Computed values

LC-ωPBE-D3(BJ)/SMD//B3LYP-D4 gives the aqueous cleavage of the As-O bond of As(OH)2-OAs(OH)2 (a cluster model of the native oxide of a III-V compound of As) by H3PO4 (3 further explicit waters, etchant at 1 mol/L, direct path with no adduct) (remark: this method missed its lab check) a Gibbs free energy of association of the separated reactants into the reactant complex at 25 °C of 33.2 kJ mol⁻¹, a Gibbs energy of the transition state relative to the separated reactants (As-O forms and As-O breaks, 25 °C) of 65.3 kJ/mol and a product-complex free energy at 25 °C, referenced to the free reactants of 17.2 kJ mol⁻¹. PBEsol predicts that the band of the bend of CH bonded to two C and Hf (the 5th highest in wavenumber of 5 such; 3 modes per cell) at the reacting site before the step O-H* + O-Hf(C5H5)(NMe2)2* → (O)2Hf(C5H5)(NMe2)* + HNMe2 (earlier: HfCp(NMe2)3 binds at O-H and loses NMe2 as HNMe2) on amorphous SiO$_2$ slab bearing 4.1 OH per square nanometer of surface (1.5 nm² cell) (remark: such values missed their lab check in r2SCAN+rVV10; one small patch, and a learned potential made the glass) has an intensity-weighted centroid of the harmonic frequencies of 793 cm⁻¹. transition-state theory on optB88-vdW//r2SCAN+rVV10 predicts that the reaction Hf(NMe2)4 → Hf(NMe2)3* + NMe2* (Hf(NMe2)4 = tetrakis(dimethylamido)hafnium) on clean (110)-oriented NiAl surface (0.92 nm² cell, gas at 10 Pa) (remark: r2SCAN+rVV10 missed its lab check on sticking probabilities; crowded by its periodic images; the product can fall back, so it assumes a further step that takes 1 s; the saddle may be that of another motion) has a base-10 logarithm of the per-site net rate in s⁻¹ at 150 °C, assuming no competing reactions of -9.5, a base-10 logarithm of the per-site net rate in s⁻¹ at 250 °C, assuming no competing reactions of -7.7, a base-10 logarithm of the per-site net rate in s⁻¹ at 350 °C, assuming no competing reactions of -7.9 and a base-10 logarithm of the per-site net rate in s⁻¹ at 450 °C, assuming no competing reactions of -9.5. r2SCAN+rVV10 gives the etch step (*Si)GeBr3 + HF(g) + H2O(g) → *SiH + GeBr3F(g) + H2O(g) (HF breaking the last Ge-Si back bond, with H2O as the proton's relay) on Si(111) with a single hydrogen atom chemisorbed on each first-layer silicon atom (1.15 nm² cell) a new Si-H bond length in the product of 1.50 Å. optB88-vdW//rev-vdW-DF2 predicts that the reaction 3 Cu(P(CH3)3)Cp(g) + 4 Al(C2H5)3(g) → Cu3Al(s) + 3 AlCp(g) + 3 P(CH3)3(g) + 12 C2H4(g) + 6 H2(g) (remark: this method missed its lab check, putting depositions too far uphill) has a ΔE$_{el}$ for the reaction of 10.96 eV, a Δ$_r$G at 200 °C, p$_i$ = 1 bar for every gas of -1.29 eV, a Δ$_r$G at 300 °C, p$_i$ = 1 bar for every gas of -3.45 eV and a Δ$_r$G at 400 °C, p$_i$ = 1 bar for every gas of -5.57 eV. DLPNO-CCSD(T)/CBS//B3LYP-D4 plus ωB97M-V/SMD solvation gives hydrolytic cleavage of the silicon–nitrogen bond of the SiBN model compound Si(NH$_2$)$_3$-NHBH$_2$ by H2O in an aqueous medium (3 further explicit waters, in pure water, associative path) (remark: this method missed its lab check) a Gibbs free energy of association of the separated reactants into the reactant complex at 25 °C of 15.9 kJ mol⁻¹, a free energy of the Si–O bond-forming transition state TS1 relative to the isolated reactants at 25 °C of 87.1 kJ mol⁻¹, a Gibbs free energy of the first intermediate (adduct) relative to the separated reactants at 25 °C of -9.5 kJ mol⁻¹, a Gibbs energy change from the separated reactants to transition state 2 (formation of the Si–O bond accompanied by hydrogen transfer) at 25 °C of 80.5 kJ mol⁻¹, a relative Gibbs energy of the adduct INT2 (25 °C, separated reactants as zero) of -8.3 kJ mol⁻¹ and a Gibbs free energy change from the isolated reactants to the third transition state (coupled Si-N cleavage and H transfer) at 25 °C of 73.2 kJ mol⁻¹. HSE06 on r2SCAN geometries predicts that an O atom (bonded to 3 In and 1 Ga; 3.80 Å from the defect) at interstitial H (charge -1; as a hydroxyl; nearest metals Ga at 2.3 Å, Zn at 2.5 Å, Ga at 2.6 Å, In at 2.8 Å and In at 2.8 Å) in amorphous 3:2:1 indium-gallium-zinc oxide (remark: such values missed their lab check; a learned potential made the glass; metals trap two of the electrons, and in HSE06 such forms are almost never as stable as charge +1; includes a lasting rearrangement of the glass) has an oxygen-17 quadrupolar coupling C_Q of 2.34 MHz. LAK on r2SCAN geometries gives an In atom (bonded to 4 O; to 5 O without the defect; 3.67 Å from the defect) at an O vacancy holding one H (charge +1; as H on metal; the missing O was bonded to 4 In; nearest metals In at 2.0 Å, In at 2.5 Å, In at 2.6 Å, In at 3.0 Å and In at 3.7 Å) in amorphous In2O3 (remark: such values missed their lab check, which had only other elements; a learned potential made the glass) a quadrupole coupling constant C_Q of ¹¹⁵In of 214 MHz. PBEsol + transition-state theory with r2SCAN vibrations predicts that TiAl$_2$ in Cmmm, no. 65 (0.2 at.% excess Al, with the a axis shorter than b) (remark: the same calculation in r2SCAN missed its lab check on diffusion in compounds; a lower path may exist) has a diffusion activation energy Q in the a direction at 300 °C for net transport of entire formula units (not tracer diffusion) of 3.03 eV, a base-10 logarithm of the formula-unit diffusion coefficient for net, non-tracer transport parallel to a, in cm²/s, at 100 °C of -43.3, a base-10 logarithm of the formula-unit diffusion coefficient for net, non-tracer transport parallel to a, in cm²/s, at 300 °C of -28.7 and a base-10 logarithm of the formula-unit diffusion coefficient for net, non-tracer transport parallel to a, in cm²/s, at 400 °C of -24.7. PBEsol (partly with r2SCAN force constants) + T-matrix and Boltzmann transport predicts that Zr incorporated on the Zn sublattice in wurtzite zinc monoxide (charge +2, no free-carrier scattering, averaged over directions) (remark: the same calculation in r2SCAN missed its lab check on dopants that give free carriers; the defect's scattering is probably a little low; the change in the bonds probably reaches beyond the atoms calculated) has a defect concentration for a 10% reduction in lattice thermal conductivity at 300 K of 1.1e+19 cm⁻³ and a defect concentration for a 50% reduction in lattice thermal conductivity at 300 K of 2.2e+20 cm⁻³. r2SCAN gives an In atom (with a share of the trapped electrons; neighbours O at 2.14, 2.18 and 2.31 Å; nearest metal Ga at 2.70 Å; 3.66 Å from the defect) at interstitial H (charge -1; as a hydroxyl; nearest metals In at 2.6 Å, In at 2.8 Å, Ga at 2.9 Å, Ga at 3.0 Å and Ga at 3.4 Å) in amorphous InGaO_x (In/Ga = 1/2) (remark: not checked against measurements; a learned potential made the glass; metals trap two of the electrons, and in HSE06 such forms are almost never as stable as charge +1; without the cell's charged background, about 0.2 eV higher per unit of positive charge; with the core hole its sign may differ) an In 1s binding energy shift in the initial-state approximation, relative to the In mean in the pristine film of 0.73 eV and an In 1s binding energy shift without final-state effects, relative to the same atom in the absence of the defect of 0.43 eV. harmonic transition-state theory on RPBE//rev-vdW-DF2 predicts that the reaction Mo(NH2)I4* → Mo(HI)(NH)I3* on Mo/N-terminated β-Mo2N(001) (remark: the program warned about an electronic state; only an estimate, as no saddle converged) has a decadic logarithm of the backward rate coefficient in s⁻¹ at 300 °C of 11.7. r2SCAN+rVV10 gives a free-standing (100) film of 6 cation layers cut from antipolar orthorhombic (Pbca) ZrO2 (indexed on a 10.1 × 5.3 × 5.1 Å cell, with 1 × (O replaced by NH) on each face per 27 Å² cell) (remark: not checked against measurements) an average bond length of 4-fold coordinated surface O of 2.20 Å and a mean net Bader charge of surface O coordinated to 4 metal atoms of -1.36 e. r2SCAN+rVV10 predicts that the etch step (*Ge)(*GeH)(*Si)SiF + HF(g) → (*Ge)(*Si)SiF2 + *GeH2 (HF breaking the Si-Ge dimer bond) on Si0.5Ge0.5(100)-(2×1), with one H on each dimer atom (at a site where one Si atom starts bonded to F at 1.61, Si at 2.36, Ge at 2.39, Ge at 2.45 Å, 1.22 nm² cell) (remark: one random arrangement of the alloy) has a Si-F separation at the saddle point (bond formed in the reaction) of 2.05 Å, a Ge-H separation at the saddle point (bond formed in the reaction) of 2.09 Å, a r(F-H) at the TS, bond broken of 1.00 Å, a r(Si-Ge) at the TS, bond broken of 2.99 Å and a lower bound for the TS imaginary mode (magnitude) of 259 cm⁻¹. r2SCAN + Landauer transport gives the MnP-type NiSi(010) / CsCl-type NiAl(110) junction (listed from the bottom up, matched at 3:8 surface cells, strained by up to 2.8%, each crystal's close-packed rows turned from the last one's by 6°) (remark: this method missed its lab check on sharp joins of pure metals; an idealized interface; a lower structure may exist) an area-specific resistance of 1.33 fΩ m², a mean probability of reflection for electrons arriving from the underlying NiSi of 37.9 %, an average reflection probability of electrons arriving from the overlying NiAl of 63.6 % and a Landauer G/A of 0.3816 ×10¹⁵ S/m². transition-state theory on rev-vdW-DF2//r2SCAN+rVV10 gives the reaction O-[C6H11]* + HfCp(NMe2)3 → O-Hf(C5H5)(NMe2)2* + [C6H11]NMe2 (HfCp(NMe2)3 = (cyclopentadienyl)tris(dimethylamido)hafnium) at a full inhibitor layer of 3-hexyne (bound by hexyne + H* → C6H11*; 2.5 per nm²) on amorphous HfO$_2$ surface bearing 6.7 OH groups per nm² (1.19 nm² cell, gas at 10 Pa) (remark: not checked against measurements; a higher saddle may lie on the way; an unconfirmed saddle; one patch of a glass that a learned potential made; with estimated vibrations) a log10 of the first-order rate constant for reaction of the adsorbed species, in s⁻¹, at 250 °C of -15.7. r2SCAN+rVV10 predicts that hexafluoroacetylacetone (enol) adsorbed on bare anatase TiO2(101) (coverage 0.86 per nm², intact) (remark: at best metastable, as a reacted form is lower in r2SCAN+rVV10) has a min. d(F–Ti), adsorbate F to surface Ti of 2.49 Å, a min. d(O–Ti), adsorbate O to surface Ti of 1.93 Å, a min. d(C–O), adsorbate C to surface O of 1.43 Å, a largest C-C bond length change upon adsorption of 0.141 Å, a largest-magnitude change in C-O bond length on adsorption (signed) of 0.093 Å and a largest-magnitude change in C-F bond length on adsorption (signed) of 0.070 Å. PBEsol ΔSCF on r2SCAN+rVV10 geometries gives a surface Al atom (bonded to 3 O, and to F of the adsorbate; 0.3 Å above the adsorbate-free surface's top heavy atom) beside reacted CF3COOH (split into C2F3O2 (on Al) and H (on O)) on pristine (0001) facet of α-phase Al$_2$O$_3$ (coverage 0.73 per nm²) (remark: its lab check passed, but had no case like this; its calibration, in a metal, may not carry over; other products may be lower) an Al 2p3/2 core ionization energy (relative to the vacuum level of the surface with no adsorbate, calibrated using one experimental peak) of 78.96 eV. r2SCAN+rVV10 predicts that a 5-atom Co cluster on Rh(111) (lowest form found, unreacted with the surface) (remark: this method missed its lab check; the slab's magnetism may be an artefact) has an island binding energy per atom with respect to well-separated adatoms (> 0 if bound) of 0.47 eV, a single-atom removal energy, referenced to an isolated adatom on the surface of 0.76 eV, a cluster binding energy per atom with respect to atoms in vacuum (> 0 if bound) of 4.28 eV and an E_3 + E_2 − E$_N$ (adsorbed clusters, N the total number of atoms) of 1.05 eV. harmonic transition-state theory on r2SCAN+rVV10//rev-vdW-DF2 gives CH$_3$C(ads) → CH$_2$C(ads) + H(ads) on tetragonal MoSi$_2$(110) (Mo/Si termination) (remark: the same calculation in rev-vdW-DF2 missed its lab check on barriers) a log10 of the forward rate constant in s⁻¹ at 200 °C of 7.4, a log10 of the forward rate constant in s⁻¹ at 300 °C of 8.2, a log10 of the forward rate constant in s⁻¹ at 400 °C of 8.8 and a log₁₀(k_−1/s⁻¹), reverse step, per site with θ = 1 for each reacting adsorbate, T = 300 °C of 11.1. DD-RSH-CAM gives O on P's site in zinc-blende BP in F-43m (remark: this method missed its lab check on levels) a zero-phonon transition energy for electron capture by the q = +1 defect of 1.19 eV, a lattice reorganization energy λ (e⁻ capture, initial q = +1) of 0.15 eV, an avg. phonon energy (e⁻ capture at q = +1) of 68 meV, a lower limit of the Huang-Rhys parameter for electron capture at q = +1 of 2.2, a classical barrier for electron capture by multiphonon emission at a center of charge +1 of 1.79 eV and a PL peak position for radiative electron capture by the +1 charge state of 1.04 eV. harmonic transition-state theory on r2SCAN+rVV10//rev-vdW-DF2 predicts that the reaction Si2* → 2 Si* on Si-terminated C54-TiSi2(111) (remark: the same calculation in rev-vdW-DF2 missed its lab check on barriers; the saddle has no imaginary mode on a rigid slab; the surface itself rearranges) has a log10 of the forward rate constant in s⁻¹ at 200 °C of 6.2, a log10 of the forward rate constant in s⁻¹ at 300 °C of 7.4 and a log10 of the forward rate constant in s⁻¹ at 400 °C of 8.2. rev-vdW-DF2 gives the cyclo-C(CF$_3$)CHC(CF$_3$)OSiHO adsorption structure on Ir(111) a minimum bond length from adsorbed-species carbon to surface iridium of 2.15 Å, a minimum bond length from adsorbed-species silicon to surface iridium of 2.32 Å, a d$_{max}$(F-C) within the adsorbate of 1.36 Å, a max. C-C bond length (adsorbate) of 1.54 Å, a d$_{max}$(C-O) within the adsorbate of 1.40 Å and a d$_{max}$(O-Si) within the adsorbate of 1.71 Å. RPBE at r2SCAN's lattice predicts that an O vacancy defect complexed with Al incorporated on the Si sublattice in sinoite (disilicon dinitride oxide) (charge +1, C1 symmetry, atom: the defect's Al, with 3 N as neighbours) has a highest single-atom vibrational wavenumber with all other atoms frozen of 631 cm⁻¹. HSE06 gives an O vacancy holding two H (charge +1; as two H on metals; the missing O was bonded to 2 Ga and 2 Zn; nearest metals Ga at 1.8 Å, Zn at 2.1 Å, Ga at 2.7 Å, Zn at 3.0 Å and Zn at 3.6 Å) in InGaZnO$_4$ in a low-density amorphous state at 5.24 g/cm³ (remark: not checked against measurements; a learned potential made the glass; the structure isn't a minimum in HSE06) an energy relative to the average of the states with one more and one fewer electron (positive means this form is never stable) of 2.33 eV. rev-vdW-DF2 gives CoH(PF3)4 adsorbed on Al/Co-terminated CoAl(110) (remark: this method missed its lab check on binding energies) a G$_{ads}$ (harmonic), 10 Pa, 200 °C of 0.84 eV, a G$_{ads}$ (harmonic), 10 Pa, 300 °C of 1.11 eV and a G$_{ads}$ (harmonic), 10 Pa, 400 °C of 1.38 eV. rev-vdW-DF2 gives Ru(cyclo[C(CH2)CHCHCHCH])(MeCp) adsorbed on Ru(0001) a shortest Ru(adsorbate)–Ru(surface) bond length of 2.56 Å, a minimum bond length from adsorbed-species carbon to surface ruthenium of 2.14 Å, a max. C-C bond length (adsorbate) of 1.50 Å, a d$_{max}$(Ru-C) within the adsorbate of 2.32 Å, a Ru-H bond length of the adsorbed species of 1.85 Å and a C-H bond length of the adsorbed species of 1.16 Å. harmonic transition-state theory on r2SCAN+rVV10//rev-vdW-DF2 predicts that the reaction Mo((CH3)3CN)2(N(CH3)2)2* → Mo(CH3C(CH2)(CH3)N)((CH3)3CN)(N(CH3)2)2* + H* on Mo(110) precovered with 2.3 (CH3)3CN per nm² (1.75 nm² cell) (remark: the same calculation in rev-vdW-DF2 missed its lab check on clean surfaces' barriers; may be too fast, as any rise to the separated fragments isn't counted) has a log10 of the forward rate constant in s⁻¹ at 200 °C of 8.0, a log10 of the forward rate constant in s⁻¹ at 300 °C of 8.9, a log10 of the forward rate constant in s⁻¹ at 400 °C of 9.6 and a log10 of the reactive sticking coefficient at 300 °C, neglecting site blocking by the layer of 0.0. r2SCAN gives HfO$_2$:Y,Si (P21/c monoclinic), Y on 6.25% and Si on 3.12% of cation sites, compensating vacancies on 1.56% of O sites (stress-free, one quasi-random Hf29Y2SiO63 cell) (remark: not checked against measurements) a minimum pseudocubic lattice parameter of 5.139 Å, an intermediate pseudo-cubic cell parameter of 5.177 Å and a longest edge of the pseudocubic cell of 5.332 Å. RPBE on rescaled rev-vdW-DF2 geometries predicts that the Si-terminated CoSi$_2$(111) slab with O substituted at one Si site 1.5 Å below the surface (remark: the same calculation in rev-vdW-DF2 missed its lab check on pure metals; the thin clean slab is slightly more stable with its upper planes slid; metastable, as the impurity lies over 1 eV lower away from the site) has an E$_f$(O_Si) referenced to H$_2$O(g) − H$_2$(g) and solid Si of 3.98 eV. HSE06 on r2SCAN geometries predicts that a Zn atom (bonded to 4 O; 3.39 Å from the defect) at an O vacancy holding one H (charge +1; as H on metal; the missing O was bonded to 3 In and 1 Zn; nearest metals In at 1.9 Å, In at 2.5 Å, Zn at 2.6 Å, In at 2.7 Å and In at 3.3 Å) in amorphous 2:1:1 indium-gallium-zinc oxide (remark: such values missed their lab check; a learned potential made the glass; includes a lasting rearrangement of the glass) has a ⁶⁷Zn quadrupolar coupling constant C_Q of 10.2 MHz. PBEsol on r2SCAN+rVV10 geometries predicts that an unsupported 6-cation-layer Hf$_{0.5}$Zr$_{0.5}$O$_2$ (100) slab cleaved from the antipolar Pbca phase (indexed on a 10.0 × 5.2 × 5.1 Å cell, Hf and Zr in alternate planes, with 1 H2O taken up on each face per 27 Å² cell) (remark: the same calculation in r2SCAN+rVV10 missed its lab check) has a surface energy γ (mean of both faces, relative to the crystal and free H2O at 0 K) of 0.7 J/m2 and an energy of adsorption on the initially bare film, per H$_2$O (negative when energetically favoured) of -1.823 eV.